amorphous Ga-Zn-O with Ga:Zn = 1:5, O atom (bonded to 1 Ga and 3 Zn; 2.74 Å from the defect) at an O vacancy holding one H (charge +1; as H on metal; the missing O was bonded to 2 Ga and 1 Zn; nearest metals Ga at 1.7 Å, Zn at 2.0 Å, Ga at 2.9 Å, Zn at 3.1 Å and Ga at 3.4 Å) / HSE06 on r²SCAN geometries (remark: such values missed their lab check; a learned potential made the glass) / oxygen-17 quadrupolar coupling C_Q: 2.66 MHz
the reaction TiCpCl3* → TiCl3* + (Cp)* on Si/Ti-terminated C54-TiSi2(131) (axes a < b < c) / optB88-vdW//rev-vdW-DF2 (remark: this method puts whole depositions too far uphill) / reaction energy at infinite separation of the adsorbed species: -1.57 eV
tetragonal rutile SnO2, substitutional yttrium impurity at the tin site, net spin 1 μB at charge 0 and 0 μB at charge -1 / HISS (remark: such values missed their lab check) / effective phonon energy at charge 0, 0/-1 configuration coordinate: 27 meV / relaxation energy in charge state -1, from the equilibrium geometry of charge state 0: 1.46 eV / Huang–Rhys factor for lattice relaxation after the charge-state change 0 → -1, evaluated in charge state -1: 42 / effective phonon energy at charge -1, 0/-1 configuration coordinate: 31 meV / free-to-bound emission linewidth at 0 K (electron capture in charge state 0): 0.55 eV
a shorted capacitor of polar (Pca21) Hf0.5Zr0.5O2 (001) on Ti-ended TiN(111) and under Pd(111), 8 cation planes thick, ordered alloy, rock-salt TiN and fcc Pd strained to fit the film, abrupt single-domain model, polarization counted from cubic fluorite, polarized away from the top interface / LDA on r²SCAN+rVV10 geometries (remark: the same calculation in HSE06 missed its lab check; the top electrode is strained by up to 5.4%; the film became distorted at an interface) / electron barrier height for polarization directed away from the interface: 1.82 eV / electron Schottky barrier height with polarization pointing toward the interface: 0.30 eV / hole barrier height for polarization directed away from the interface: 2.11 eV / depth of the valence-band maximum below the electrode Fermi level (P toward the interface): 3.62 eV
Mn_6 on hydroxylated m-HfO2(-111) (2.3 terminal and 2.3 bridging OH groups per nm²), lowest flat-lying form / r²SCAN+rVV10 (remark: the flat form isn't level) / smallest Mn-Mn separation within the cluster: 2.62 angstrom / d_min to surface O: 2.05 angstrom / Bader net charge on the supported cluster (positive = electron-deficient): 1.49 e / Hirshfeld net spin population N↑ − N↓ of the cluster: 1.2 Bohr magnetons / adhesion energy relative to the free cluster frozen in its supported geometry (positive = bound): 5.62 eV
alpha-quartz SiO2, complex of a substitutional germanium impurity at the silicon site and a substitutional zirconium impurity at the silicon site, net spin 0 μB at charge 0 and 1 μB at charge -1 / hybrid DFT (HSE06) (remark: the same atoms are lower as another defect; the pair isn't bound at some charges; from an extrapolated curve; such values missed their lab check) / relaxation energy in charge state -1, from the equilibrium geometry of charge state 0: 2.97 eV
Pd lattice diffusion in face-centred cubic Rh / DFT (r2SCAN) (remark: this method missed its lab check) / energy difference between substitutional Pd and the most stable state of Pd there: 0.00 eV / energy of the Pd_Rh–v_Rh pair above the most favourable Pd configuration there: 1.71 eV
monoclinic ZrO2 [P21/c], Ge on Zr's site next to Si on Zr's site, charge -2, C1 symmetry, local vibrational mode: the highest of 3 / DFT (r2SCAN) (remark: its lab check passed, but had no case like this; the structure may be metastable in r2SCAN) / vibrational frequency in the harmonic approximation: 921 cm^-1 / harmonic wavenumber for ²⁸Si → ³⁰Si isotopic substitution at the Si atom of the defect: 909 cm^-1
elementary step *SiCl3N(C(CH3)(NCH(CH3)2))(CH(CH3)2) → *iPr-amd + *SiCl3 on CoSi2(110) (Co/Si-terminated), iPr-amd: N,N'-diisopropylacetamidinate / r²SCAN+rVV10//rev-vdW-DF2 (remark: the same calculation in rev-vdW-DF2 missed its lab check; a lower, chelated state may have been missed; only an estimate, as no saddle converged) / barrier height from the adsorbed reactant to the transition state: 1.01 eV
two-atom system of uncharged La and Pb in free space, lowest electronic state found / scalar-relativistic r²SCAN / energy gap between the two lowest electronic configurations found at 1.8 Å: 0.19 eV / energy gap between the two lowest electronic configurations found at 2 Å: 0.42 eV / energy gap between the two lowest electronic configurations found at 2.2 Å: 0.80 eV / energy gap between the two lowest electronic configurations found at 2.4 Å: 0.46 eV / energy gap between the two lowest electronic configurations found at 2.6 Å: 0.16 eV
Si3H8* on Cl-precovered Ni-terminated δ-Ni2Si(100) (cell axes ordered b < a < c, 5.7 Cl per nm²), 1.05 nm² cell / rev-vdW-DF2 (remark: an adsorbed state may be short-lived; it may split as it lands) / shortest Si–Ni bond length between adsorbate and surface: 2.28 angstrom / shortest H–Ni bond length between adsorbate and surface: 1.55 angstrom / longest Si–H bond in the adsorbed species: 1.76 angstrom / Si-Si bond length of the adsorbed species: 2.35 angstrom
aqueous deprotonation reaction [Y(SO4)(H2O)7]⁺ → [Y(SO4)(OH)(H2O)6] + H⁺, ligand, in any protonation state: sulfate / r²SCAN-D4/SMD//B3LYP-D4 with no outer waters and a literature proton hydration energy (remark: the same calculation in ωB97M-V/SMD missed its lab check; the method's mean absolute error on like measurements is 4.0 log units) / acid ionization constant (pK_a) at 25 °C: 9.3
atomic Rh on RhSi(011) (MnP prototype, axes b < a < c, Si-terminated) precovered with 2.5 Cl per square nanometre, 1.58 nm² cell / rev-vdW-DF2 (remark: this method missed its lab check on clean surfaces) / formation energy relative to the Rh bulk phase: 0.62 eV / ΔΔE_ads vs. clean surface (positive = weaker binding): -0.09 eV
an O vacancy holding two H in amorphous In-Ga-Zn oxide (In:Ga:Zn = 10:1:1), mean over sites / HSE06 + transition-state theory with r²SCAN prefactors (remark: a learned potential made the glass; not checked against measurements; in r2SCAN it would probably ionise first at some sites; a larger cell would probably lower r2SCAN's barrier at most sites) / decimal logarithm of the per-second rate of the lowest-barrier step from two metal-bonded H to one metal-bonded H plus a hydroxyl group at 100 °C, charge 0: -4.8 / decimal logarithm of the per-second rate of the lowest-barrier step from two metal-bonded H to one metal-bonded H plus a hydroxyl group at 250 °C, charge 0: 0.4
amorphous In-Ga-Zn oxide (In:Ga:Zn = 2:2:1), In atom (bonded to 5 O; 3.59 Å from the defect) at interstitial H (charge -1; as a hydroxyl; nearest metals In at 2.6 Å, Ga at 2.7 Å, In at 2.8 Å, Ga at 2.8 Å and In at 2.8 Å) / HSE06 on r²SCAN geometries (remark: such values missed their lab check, which had only other elements; a learned potential made the glass; metals trap two of the electrons, and in HSE06 such forms are almost never as stable as charge +1; includes a lasting rearrangement of the glass) / indium-115 quadrupolar coupling C_Q: 300 MHz
lone Bi ad-atom on Os(0001) / DFT (PBEsol) (remark: the same calculation in r2SCAN+rVV10 missed its lab check on metal adatoms) / energy change on adsorbing an isolated atom on the surface (negative if bound): -4.650 eV
amorphous In-Ga-O with In:Ga = 2:1, O atom (bonded to 3 In and 1 Ga; 2.42 Å from the defect) at interstitial H (charge +1; as a hydroxyl; nearest metals In at 2.6 Å, Ga at 2.6 Å, In at 2.7 Å, In at 2.8 Å and In at 3.5 Å) / LAK on r²SCAN geometries (remark: such values missed their lab check; a learned potential made the glass) / oxygen-17 quadrupolar coupling C_Q: 1.85 MHz
CH3CH2I* dissociation to C2H5* and I* on Ir(111) with 1.9 preadsorbed methylcyclopentadienyl groups per nm², 1.61 nm² cell / harmonic transition-state theory on rev-vdW-DF2 (remark: this method missed its lab check on clean surfaces' barriers; further bonds break past the saddle) / decadic logarithm of the forward rate coefficient in s⁻¹ at 200 °C: 9.7 / decadic logarithm of the forward rate coefficient in s⁻¹ at 300 °C: 10.3 / decadic logarithm of the forward rate coefficient in s⁻¹ at 400 °C: 10.7 / log10 of the reverse rate constant in s⁻¹ at 300 °C, per site at unit coverages: -0.2
reaction cyclo[CH2CH2CH2CH2CH]* → cyclo[CH2CH2CH2CHCH]* + H* on Si-terminated Mo5Si3(110) / rev-vdW-DF2 (remark: this method missed its lab check) / barrier height from the adsorbed reactant to the transition state: 0.95 eV
interstitial O near the interface of amorphous Al2O3 on bixbyite In2O3(001), 7.5 Å into the bixbyite In2O3 from interface 1, bonded to 1 In + 2 O at charge +2, bonded to 4 In at charge -2 / hybrid DFT (HSE06) (remark: one site in one model; the defect moves or rebonds away from this site; its depth differs with its charge) / spin-only total magnetic moment of the supercell, charge state -2: 0.00 Bohr magnetons / nearest-neighbor distance of the O atom, to In, charge state -2: 2.056 angstrom / IAO atomic charge of O for the defect in charge state -2: -0.82 e
pristine Cu(111), Co atom (in C6H5CoO; bonded to 6 C, and to 3 Cu of the surface) of the adsorbed product of the step CoCp(CO)2 → Co(C5H5)(CO)* + CO*, coverage 1.14 per nm² / PBEsol ΔSCF on r²SCAN+rVV10 geometries (remark: its lab check passed, but had no case like this; not fully relaxed in its magnetic state; its calibration, in a metal, may not carry over; the product may have lower forms; less sure for a transition metal in a compound) / Co 2p3/2 binding energy (referenced to the Fermi level, calibrated to one measured line): 778.60 eV
H_i near SiO2/4H-SiC on the polar (0001) and (0001̄) faces (model 3), 1.7 Å into the 4H-SiC from interface 1, the Si face, (0001), of 4H-SiC against SiO2, bonded to 1 C at charge +1, bonded to 3 Si at charge -1 / DFT (r2SCAN) (remark: one site in one model; the same calculation in HSE06 missed its lab check) / defect effective U parameter centered on charge state 0: -0.77 eV
Ga vacancy near the Al2O3/In0.5Ga0.5As(110) interface, 9.1 Å into the In0.5Ga0.5As from interface 2, the lower (110) face of In0.5Ga0.5As against Al2O3, at a site bonded to 4 As / DFT (r2SCAN) (remark: one site in one model; the same calculation in HSE06 missed its lab check) / defect effective U parameter centered on charge state -2: 0.31 eV
reaction CO* → C* + O* on Si-terminated NbSi2(10-12) precovered with 11.7 O per nm², 1.53 nm² cell / harmonic transition-state theory on RPBE//rev-vdW-DF2 (remark: the surface itself rearranges; the layer has a lower arrangement that the search missed; may include a further rebuilding of the surface) / log10 of the reverse rate constant in s⁻¹ at 300 °C, per site at unit coverages: 2.2
In2O3 with an amorphous structure, O atom (bonded to 3 In; to 4 In without the defect; 2.71 Å from the defect) at interstitial H (charge -1; as a hydroxyl; nearest metals In at 2.6 Å, In at 2.7 Å, In at 2.7 Å, In at 2.8 Å and In at 2.9 Å) / LAK on r²SCAN geometries (remark: such values missed their lab check; a learned potential made the glass; it may ionize in a larger cell; metals trap two of the electrons, and in HSE06 such forms are almost never as stable as charge +1; includes a lasting rearrangement of the glass) / oxygen-17 quadrupolar coupling C_Q: 4.29 MHz
hydroxylated hexagonal La2O3(0001) with a surface OH concentration of 10.0 × 10¹⁴ cm⁻², O atom (in C4H13N2OZr; bonded to H and Zr; accepting an H bond from O) of the adsorbed product of the step O-Zr(NMe2)3* + H2O → O-Zr(NMe2)2(OH)* + HNMe2 (earlier: Zr(NMe2)4 binds at O-H and loses NMe2 as HNMe2), coverage 0.83 per nm² / PBEsol ΔSCF on r²SCAN+rVV10 geometries (remark: its lab check passed, but had no case like this; one of several forms of this termination; the surface is metastable, as it has a lower form; the substrate's O line converged slowly; the product may have lower forms; a little less sure, as it converged slowly) / O 1s relative binding energy (substrate line set to zero): 1.99 eV
zircon-type HfSiO4, complex of a substitutional phosphorus impurity at the silicon site and a substitutional phosphorus impurity at the silicon site, charge +1, spin 1/2, about C1 symmetry, nucleus: P with 4 O at 1.54 Å, part of the defect, 3.47 Å from the atom with the most spin / DD-PBE0 on HSE06 geometries (remark: this charge is never the stable one) / Voronoi atomic spin population ρ: 0.002 electrons
cubic Sc2O3 [Ia-3], vacancy of Sc, on the Sc site with 6 O neighbours at a mean 2.12 Å, net spin 0 μB at charge -1 and 1 μB at charge -2, in a metastable form at charge -2 / HISS (remark: one charge is never the lowest (negative U); a lower electronic state was found; one vibration describes it poorly; such values missed their lab check) / Huang–Rhys factor for lattice relaxation after the charge-state change -2 → -1, evaluated in charge state -1: 30 / effective phonon energy at charge -1, -1/-2 configuration coordinate: 119 meV / Huang–Rhys factor for lattice relaxation after the charge-state change -1 → -2, evaluated in charge state -2: 91 / effective phonon energy at charge -2, -1/-2 configuration coordinate: 47 meV
In-Ga-Zn oxide (amorphous, 4:1:1 metal atomic ratio), O atom (bonded to 3 In and 1 Zn; 2.52 Å from the defect) at an O vacancy holding one H (charge -1; as H on metal; the missing O was bonded to 4 In; nearest metals In at 1.6 Å, In at 2.0 Å, In at 2.3 Å, In at 2.7 Å and In at 3.8 Å) / LAK on r²SCAN geometries (remark: such values missed their lab check; a learned potential made the glass; it may ionize in a larger cell; metals trap two of the electrons, and in HSE06 such forms are almost never as stable as charge +1) / oxygen-17 quadrupolar coupling C_Q: 3.17 MHz
AlP (F-43m) with C on 6.25% of the Al sites (1.5×10²¹ cm⁻³), periodic array of neutral dopants, at the undoped r2SCAN lattice, no spin-orbit coupling / TASK on r²SCAN geometries (remark: not checked against measurements) / conduction band velocity normalized to the undoped band's at the level one electron per dopant would reach (corrected for the dopant array's band folding): 0.80 / retained spectral weight (unfolded conduction band, at the level for 1 electron/dopant): 64 % / relative C weight in conduction-band states at the one-electron-per-dopant filling level: 15 % / host CB weight on the substitution site before doping (at EF for one electron per dopant): 3.4 %
a single Sn adatom on bare α-Al2O3(0001) / transition-state theory on rev-vdW-DF2 with r²SCAN+rVV10's prefactor (remark: the same calculation in r2SCAN+rVV10 missed its lab check on barriers) / site-to-site jump frequency per path along the easiest direction at 25 °C: 2.9e+06 s⁻¹ / site-to-site jump frequency per path along the easiest direction at 100 °C: 4e+07 s⁻¹ / site-to-site jump frequency per path along the easiest direction at 250 °C: 8e+08 s⁻¹ / site-to-site jump frequency per path along the easiest direction at 400 °C: 4.2e+09 s⁻¹
3C-SiC crystal (F-43m) with 3.0×10²¹ oxygen atoms per cubic centimeter incorporated on 6.25% of its silicon sites, periodic array of neutral dopants, at the undoped r2SCAN lattice, site symmetry mm2, no spin-orbit coupling / DFT (r2SCAN) (remark: not checked against measurements; one dopant per cell can't show mixed charge states) / number of free charge carriers in the host bands per impurity atom: 0.00